Calculated properties

LAK ΔSCF on r2SCAN geometries gives an In atom (with a share of the trapped electrons; neighbours O at 2.21, 2.26, 2.34 and 2.54 Å; nearest metal Ga at 3.19 Å; 1.75 Å from the defect) at an O vacancy (charge 0; the missing O was bonded to 1 In, 1 Ga and 1 Zn; nearest metals In at 1.8 Å, Ga at 2.5 Å, Zn at 2.6 Å, Zn at 2.7 Å and In at 3.3 Å) in a-InGaZnO (In:Ga:Zn = 3:2:1) (remark: not checked against measurements; a learned potential made the glass; it may ionize in a larger cell) a core-electron binding energy shift ΔCEBE of In 3d from the In mean in the defect-free film of -0.88 eV.
RPBE//r2SCAN+rVV10 gives the reaction O-SiH(NMe2)(OH)* + H2O → O-SiH(OH)2* + HNMe2 (co-reactant's ligand exchange; following O-H* + SiH(NMe2)3 → O-SiH(NMe2)2* + HNMe2 and then O-SiH(NMe2)2* + H2O → O-SiH(NMe2)(OH)* + HNMe2; the grafted Si is bonded to one O of the surface) on α-cristobalite SiO2(101) with 4.9 single silanols per nm² (1.63 nm² cell) (remark: not checked against measurements) an energy of adsorption of the unreacted species (exothermic taken as negative) of -0.46 eV, a ΔE_rxn (separated reactants → separated products) of -0.31 eV and an energy of reaction ΔEr at the most favourable site studied (reactants and products both separated) of -0.69 eV.
r2SCAN on HSE06 geometries gives N on O's site next to Si on La's site in hexagonal La2O3 in P-3m1 (charge -1, spin 1/2, on the O site with 4 La at a mean 2.39 Å, about C1 symmetry, nucleus: La with 7 O at 2.33 to 2.85 Å, 3.76 Å from the atom with the most spin) (remark: this charge is never the stable one; the cell is far too small for this state) a local spin population from Voronoi analysis of 0.115 electrons.
HISS predicts that a phosphorus-for-aluminum substitution in wurtzite AlN in P6_3mc, hexagonal (total magnetic moment 1 μB for q = -3 and 0 μB for q = -4) (remark: one charge is never the lowest (negative U); an unsure charge correction; such values missed their lab check) has a FWHM at 0 K of the luminescence from hole capture by a centre of charge -4 of 0.56 eV.
PBEsol gives wurtzite AlN co-doped with Be (12.5% of cation sites) and Ti (12.5% of cation sites) (zero stress, single Al36Be6Ti6N48 SQS, homogeneous polarization switching via the nonpolar h-BN-like phase) (remark: not checked against measurements) a polarization reversal barrier of 114.5 meV per formula unit, a ΔE between final and initial polarization states, E_final − E_initial, with dopants kept on their original sites of -0.6 meV per formula unit and a ½ΔP on switching, c-axis component of 128.3 μC/cm2.
HSE06 on r2SCAN geometries gives an In atom (bonded to 5 O; 3.58 Å from the defect) at an O vacancy (charge 0; the missing O was bonded to 3 Ga; nearest metals Ga at 1.4 Å, Ga at 1.7 Å, Ga at 2.4 Å, Ga at 3.5 Å and In at 3.6 Å) in a-InGaZnO (In:Ga:Zn = 1:4:1) (remark: such values missed their lab check, which had only other elements; a learned potential made the glass) a ¹¹⁵In NQCC (C_Q) of 300 MHz.
r2SCAN predicts that a lanthanum-for-aluminum substitution complexed with a zinc-for-aluminum substitution in alpha-Al2O3 (charge -1, atom: O with 2 Al at 1.78 to 1.88 Å, 1 Zn at 2.07 Å and 1 La at 2.12 Å, 2.1 Å from the defect) has a ground-state Bader charge of O of -1.51 e and a Δq_Bader(O) relative to the pristine bulk of 0.17 e.
HSE06 predicts that N on O's site in bixbyite In2O3 in Ia-3 (net spin 1 μB at charge +2 and 0 μB at charge +1) (remark: one charge is never the lowest (negative U); the host also self-traps holes; such energies were too low in their lab check) has a vertical PL energy, valence band hole captured by the defect at q = +1 of 0.33 eV.
rev-vdW-DF2//r2SCAN+rVV10 predicts that the reaction O-H* + Sn(NMe2)4 → O-Sn(NMe2)3* + HNMe2 (first ligand exchange) on wurtzite-phase ZnO(10-10) carrying 3.0 terminal OH/nm², 3.0 bridging OH/nm² and 3.0 H2O/nm² (1.34 nm² slab cell) (remark: not checked against measurements) has a precursor-state adsorption energy before reaction (negative = bound) of -1.02 eV, a ΔE_rxn from the separated reactants to the separated products of -0.82 eV, an energy of reaction from isolated reactants to isolated products, at the best site identified of -0.98 eV, a reaction energy from separated reactants to adsorbed products, before desorption of -1.13 eV and an E_des of the gaseous product of 0.31 eV.
DD-PBE0 on HSE06 geometries predicts that a strontium-for-hafnium substitution complexed with an interstitial hydrogen atom in monoclinic HfO2 in P2_1/c, monoclinic (charge 0, spin 1/2, about C1 symmetry, nucleus: Hf with 7 O at 2.02 to 2.44 Å, 2.03 Å from the atom with the most spin) (remark: this charge is never the stable one; the isotropic part lacks core polarization) has an A_iso(¹⁷⁷Hf) of -23.4 MHz and a dipolar ¹⁷⁷Hf hyperfine coupling constant T (A∥ = a_iso + 2T) of -0.90 MHz.
ωB97M-V/C-PCM//B3LYP-D4 gives the rupture of the Si–N linkage upon OH⁻ attack on Si(NH2)3–NH2 (a molecular model of silicon nitride) in aqueous media (6 additional explicit water molecules, 1 M etchant, associative mechanism) (remark: this method missed its lab check; the change with temperature is unreliable; ωB97M-V's Si-N barriers are far below those from measured etch rates) a log10 of the Eyring rate constant per bond (s⁻¹) at 80 °C and 1 M etchant of 0.8.
r2SCAN with HSE06 band edges gives a calcium-for-hafnium substitution in ordered Hf0.5Zr0.5O2 in P-1, triclinic (ordered alloy) (remark: a further charge may be stable) a highest stable charge state of 0.00 e and a lowest stable net charge of -2 e.
HSE06 gives O-deficient, C-doped tetragonal Hf0.5Zr0.5O2 (P42/nmc) with 1.56% C on anion sites and 1.56% compensating vacancies on O sites (no applied stress, one SQS realization with cell contents Hf16Zr16CO62) (remark: not checked against measurements; the tetragonal cell is distorted, and is tetragonal only on average) a computed E_gap (counting any defect levels) of 4.09 eV.
r2SCAN on HSE06 geometries predicts that a carbon-for-oxygen substitution complexed with a magnesium-for-zirconium substitution in monoclinic ZrO2 in P2_1/c, monoclinic (charge +1, spin 1/2, on the O site with 3 Zr at a mean 2.09 Å, about C1 symmetry, nucleus: Zr with 7 O at 2.05 to 2.30 Å, 3.0 Å from the atom with the most spin) (remark: this charge is never the stable one) has a quadrupole interaction constant eQV_zz/h for zirconium-91 of -21.4 MHz and a local spin population from Voronoi analysis of 0.025 electrons.
transition-state theory on rev-vdW-DF2//r2SCAN+rVV10 predicts that the reaction Ga(C2H5)2* → GaC2H5* + H* + C2H4(g) (β-hydride elimination; the group's β H atom goes to a surface Ge atom that is three or more bonds from its site) at the two atoms of one dimer (Ge-Ga(C2H5)2 and Ge-H) on otherwise bare Si(001) 2×1 surface whose outermost layer is Ge (periodic cell with a 2.36 nm² cross section) (remark: not checked against measurements; the surface rearranged as it relaxed) has a common logarithm of the barrier-crossing rate coefficient in s⁻¹ at 400 °C of 6.9, a common logarithm of the barrier-crossing rate coefficient in s⁻¹ at 600 °C of 8.1, a common logarithm of the barrier-crossing rate coefficient in s⁻¹ at 800 °C of 9.0 and a common logarithm of the barrier-crossing rate coefficient in s⁻¹ at 1000 °C of 9.5.
LAK with a full core hole on r2SCAN geometries gives an O atom (of a hydroxyl; neighbours Ga at 1.86 Å (which has 4 O), Zn at 1.95 Å (4 O); H at 0.973 Å; 0.97 Å from the defect) at interstitial H (charge +1; as a hydroxyl; nearest metals Ga at 2.4 Å, Zn at 2.6 Å, Zn at 2.9 Å, Ga at 3.2 Å and Zn at 3.2 Å) in amorphous Ga-Zn oxide (Ga:Zn = 1:1) (1 eV broadening, energy scale calibrated to ZnO's measured peak) (remark: not checked against measurements; a learned potential made the glass; includes a lasting rearrangement of the glass) a σ_peak (O K-edge absorption, 1st of 2 peaks) of 1.49 Mb and a cross section at the 2nd of 2 maxima in the O K-edge NEXAFS of 0.43 Mb.